Simulation summary

crystal; system; functional; remark; result
AlH(CH₃)I* → AlH(CH₃)* + I* on Al/Cu-terminated η2-CuAl(001) (axes b < c < a); -; r²SCAN+rVV10//rev-vdW-DF2; this method puts whole depositions too far uphill; ΔEr (each adsorbed species calculated separately) 0.04 eV
the reaction SiH2OC(CH3)(CHC(CH3)(O))* → acac* + SiH2* on Pt(111); acac: acetylacetonate; RPBE//rev-vdW-DF2; not checked against measurements; ΔEr (each adsorbed species calculated separately) 0.37 eV
the reaction cyclo[CCCH2CH2CH(O)CCH2CH]* + O* → cyclo[CCCH2CH2CH(O)CCHCH]* + OH* on Ir(100); -; optB88-vdW//rev-vdW-DF2; not checked against measurements; ΔEr (each adsorbed species calculated separately) -0.11 eV
elementary step CuI* → Cu* + I* on the Al-terminated θ-CuAl₂(001) surface pre-covered with 6.8 CH₃ per nm²; 1.46 nm² surface supercell; optB88-vdW//rev-vdW-DF2; "this method puts whole depositions too far uphill; the surface itself rearranges; the layer rearranges into a higher form than its reference, and a lower one may exist; an adsorbed atom has sunk below the surface"; ΔEr (each adsorbed species calculated separately) -0.01 eV
hydroxylated m-HfO₂(1̄11) with 2.3 terminal and 2.3 bridging OH groups per nm²; "reaction O-H* + Ni(iPr-amd)2 → O-Ni(iPr-amd)* + HiPr-amd (first ligand exchange; iPr-amd = N,N'-diisopropylacetamidinato), surface cell area 1.31 nm²"; RPBE//r²SCAN+rVV10; not checked against measurements; "reaction energy from separated reactants to separated products 0.28 eV; overall reaction energy at the best site found, separated reactants to separated products 0.50 eV; product-complex energy relative to the separated reactants (products adsorbed, not yet desorbed) 1.13 eV; product desorption energy -0.85 eV"
formation of Al* and H* from AlH* on a Ni₂Al₃(101̄1) slab with Al termination; -; r²SCAN+rVV10//rev-vdW-DF2; this method puts whole depositions too far uphill; ΔEr (each adsorbed species calculated separately) -0.19 eV
the reaction AlH(CH3)2* → Al(CH3)2* + H* on Al-terminated Al3Ta(110) precovered with 17.9 Ta per nm²; 1.4 nm² cell; rev-vdW-DF2; "this method puts whole depositions too far uphill; it may split as it lands"; ΔEr (each adsorbed species calculated separately) -0.59 eV
reaction AlCpCl2* → AlCl2* + (Cp)* on Al-terminated D023-ZrAl3(110); -; rev-vdW-DF2; this method puts whole depositions too far uphill; ΔEr (each adsorbed species calculated separately) 0.17 eV
OH-terminated α-Al₂O₃(0001) (hydroxylated, 15.3 bridging groups per nm²); etch step *Al + *OH + HF(g) + H2O(g) → *Al-F + H2O(g) + H2O(g) (HF turning OH into H2O, with H2O as the proton's relay), surface unit cell of 1.37 nm²; RPBE//r²SCAN+rVV10; "not checked against measurements; a surface atom is also pulled from its site"; "reaction energy from the separated reactants to the separated products 1.03 eV; final-state energy before desorption, relative to the separated reactants 0.43 eV"
reaction (Cp)* → cyclo[CCHCHCHCH]* + H* on Sc/Si-terminated ScSi(010) (axes c < a < b); -; r²SCAN+rVV10//rev-vdW-DF2; not checked against measurements; ΔEr (each adsorbed species calculated separately) 0.42 eV
uncovered GaN (101̄0) crystal face; etch step CCl4(g) → CCl3 (on 2 Ga) + Cl (on 1 Ga), where the CCl3 is held only through its Cl, with no bond from its C to the surface (CCl4 breaking its C-Cl bond), 0.99 nm² supercell; RPBE//r²SCAN+rVV10; "not checked against measurements; a far lower form of the product probably exists; the path was followed in a higher electronic state"; reaction energy ΔEr (product relative to isolated reactants) 0.50 eV
non-crystalline SiBCN with 8 atom % H (represented by Si₂₈B₂₄N₅₄C₈H₁₀); reaction Si-N + HBr → Si-Br + H-N of one molecule with one Si-N bond, on average for 3 bonds taken as representative; r²SCAN+rVV10; "this method missed its lab check on reaction energies; the glass is a bond-switching model; this glass's gap and easiest reactions may be those of defects; many such bonds gave no path; at some sites the attacked bond doesn't fully break"; ΔE_rxn (vs. free molecule + empty glass, negative = favourable) 3.67 eV
the reaction Hf(NH2)Cp2Cl2* → HfCp2(NH)Cl2* + H* on Hf/N-terminated HfN(100); -; RPBE//rev-vdW-DF2; "this method puts whole depositions too far uphill; an adsorbate's ring lies on the surface, and has nearly left its metal"; ΔEr (each adsorbed species calculated separately) -0.49 eV
the reaction cyclo[C(CH2)CHCHCHCH]* → cyclo[C(CH2)CCHCHCH]* + H* on Si-terminated ZrSi2(021) (axes c < a < b); -; RPBE//rev-vdW-DF2; not checked against measurements; ΔEr (each adsorbed species calculated separately) -0.25 eV
bond-breaking step HCOOH* → CHOH* + oxygen adatom on ruthenium (0001) with a preadsorbed PF₃ density of 2.9 nm⁻²; 1.02 nm² surface supercell; rev-vdW-DF2; "not checked against measurements; an adsorbed state may be short-lived"; ΔEr (each adsorbed species calculated separately) -0.48 eV
(0001) surface of β-Si₃N₄ terminated by F (6.0 nm⁻²) and NH (6.0 nm⁻²); "etch step (*N)2SiF2 + CH3F(g) → (*N)SiF3 + *N(CH3) (CH3F breaking the Si-N back bond; once the site has reacted with 1 HF; the site also has a dative bond to *NH2), 1.50 nm² supercell"; RPBE//r²SCAN+rVV10; "not checked against measurements; other bonds change too"; relative energy of the product at the best site found (separated reactants as zero) 1.02 eV
otherwise H-saturated Ge(001)(2×1); "reaction GeH2* → Ge* + H2(g) (elimination from an adsorbed fragment; the group's H leaves with one of its own H atoms) bridging the two atoms of one dimer (Ge and Ge), surface cell area 2.56 nm²"; HSE06-D3(BJ)//r²SCAN+rVV10; "not checked against measurements; the surface rearranged as it relaxed"; "ΔE_rxn (separated products) 0.69 eV; ΔE_rxn (adsorbed products, before desorption) 0.63 eV; product desorption energy 0.06 eV"
reaction MoCp2* → Mo(cyclo[CCHCHCHCH])(Cp)* + H* on Mo/Si-terminated tetragonal MoSi2(110); -; rev-vdW-DF2; "this method puts whole depositions too far uphill; an adsorbate's ring lies on the surface, and has nearly left its metal"; ΔEr (each adsorbed species calculated separately) -0.26 eV
Zn₂SiO₄ in non-crystalline form; reaction Zn-O + HF → Zn-F + H-O of one molecule with one Zn-O bond, lowest obtained in a survey of bonds of the same type; PBE0-D3(BJ) on r²SCAN+rVV10 geometries; "the same calculation in r2SCAN+rVV10 missed its lab check on reaction energies; a learned potential made the glass; the search is unsure in glasses with a metal; the attacked bond doesn't fully break"; ΔE_rxn (vs. free molecule + empty glass, negative = favourable) -1.60 eV
dissociation of adsorbed CH₃N(CH₃)CH₂CH into CH₃N(CH₃)CHCH* and H* on Al-terminated NiAl(100); -; RPBE//rev-vdW-DF2; not checked against measurements; ΔEr (each adsorbed species calculated separately) -0.29 eV
InGaZnO₄ in non-crystalline form; reaction Ga-O + H2O → Ga-OH + H-O of one molecule with one Ga-O bond, lowest obtained in a survey of bonds of the same type; rev-vdW-DF2 on r²SCAN+rVV10 geometries; "the same calculation in r2SCAN+rVV10 missed its lab check on reaction energies; a learned potential made the glass; the search is unsure in glasses with a metal; the attacked bond doesn't fully break"; ΔE_rxn (vs. free molecule + empty glass, negative = favourable) -0.90 eV
porous organosilicate glass (SiCOH) with two methyl groups to three Si (modelled as Si27C18O45H54); reaction Si-CH3 + H2S → Si-SH + CH4 of one molecule with one Si-CH3 bond, lowest found in a search over such bonds; rev-vdW-DF2 on r²SCAN+rVV10 geometries; "the same calculation in r2SCAN+rVV10 missed its lab check on reaction energies; the glass is a bond-switching model"; reaction energy ΔE (from the isolated molecule and bare glass, byproduct released as gas, negative if favorable) -0.68 eV
ZnO(0001) (wurtzite, hydroxylated, 5.6 bridging OH per nm²); reaction O-H* + SiCl4 → O-SiCl3* + HCl (first ligand exchange), 1.08 nm² surface cell; rev-vdW-DF2//r²SCAN+rVV10; "not checked against measurements; other bonds change too; the polar slab has an unscreened field"; reaction energy from separated reactants to separated products -0.93 eV
Zr₂Al₂O₇ in non-crystalline form; reaction Zr-O + HBr → Zr-Br + H-O of one molecule with one Zr-O bond, at one 2.03 Å bond chosen for a low-lying TS, where the attacked Zr has 7 O neighbors and the leaving O has 1 Al and 2 Zr, at 104° and 129° to the bond; r²SCAN on r²SCAN+rVV10 geometries; "the same calculation in r2SCAN+rVV10 missed its lab check on reaction energies; a learned potential made the glass; other bonds change too; the search is unsure in glasses with a metal; the molecule falls apart with no barrier; the attacked bond doesn't fully break"; ΔE_rxn (vs. free molecule + empty glass, negative = favourable) 0.83 eV
otherwise unpassivated InAs(110) surface; reaction CH3* + H* → CH4(g) (recombinative desorption) at two bonded surface atoms (In-CH3 and As-H), surface cell area 1.57 nm²; HSE06-D3(BJ)//r²SCAN+rVV10; not checked against measurements; "ΔE_rxn (separated products) -0.37 eV; ΔE_rxn (adsorbed products, before desorption) -0.62 eV; product desorption energy 0.24 eV"
reaction Co(EtCp)* + H* → Co* + EtCpH* on Co/Si-terminated CoSi2(110); EtCpH: 1-ethylcyclopentadiene; optB88-vdW//rev-vdW-DF2; this method puts whole depositions too far uphill; ΔEr (each adsorbed species calculated separately) -0.50 eV
dissociation of adsorbed CO into C and O adatoms on Mo(110) with 6.2 preadsorbed Br atoms per nm²; 1.12 nm² surface supercell; optB88-vdW//rev-vdW-DF2; not checked against measurements; ΔEr (each adsorbed species calculated separately) -1.40 eV
ZnSnO₃ in non-crystalline form; reaction Zn-O + HF → Zn-F + H-O of one molecule with one Zn-O bond, at one 2.07 Å bond between the attacked Zn (bonded to 4 O) and the leaving O (bonded to 3 Zn and 1 Sn, at 97°, 111° and 125° to the bond), selected for its low transition state; r²SCAN+rVV10; "this method missed its lab check on reaction energies; a learned potential made the glass; other bonds change too; the search is unsure in glasses with a metal; the molecule falls apart with no barrier; includes a lasting rearrangement of the glass"; ΔE_rxn (vs. free molecule + empty glass, negative = favourable) -0.70 eV
the reaction CF2C(O)CC(CF3)O* → CF3C(O)CC(CF)O* + F* on Rh(100); -; optB88-vdW//rev-vdW-DF2; not checked against measurements; ΔEr (each adsorbed species calculated separately) -0.77 eV
La₂O₃ in non-crystalline form; reaction La-O + H2O → La-OH + H-O of one molecule with one La-O bond, for cleavage of one 2.39 Å bond chosen for its low final-state energy, with attack on La bound to 6 O and the leaving O bridging 3 La at 105° and 106° to the cleaved bond; PBE0-D3(BJ) on r²SCAN+rVV10 geometries; "the same calculation in r2SCAN+rVV10 missed its lab check on reaction energies; a learned potential made the glass; other bonds change too; the search is unsure in glasses with a metal; the molecule falls apart with no barrier; the attacked bond doesn't fully break"; ΔE_rxn (vs. free molecule + empty glass, negative = favourable) -2.18 eV
the reaction SiHBr2* → SiBr2* + H* on Si-terminated Mo5Si3(110); -; optB88-vdW//rev-vdW-DF2; not checked against measurements; ΔEr (each adsorbed species calculated separately) -0.14 eV
reaction Mo(Cp)* + H* → Mo* + CpH* on Mo/N-terminated β-Mo2N(001); -; RPBE//rev-vdW-DF2; this method puts whole depositions too far uphill; ΔEr (each adsorbed species calculated separately) 1.37 eV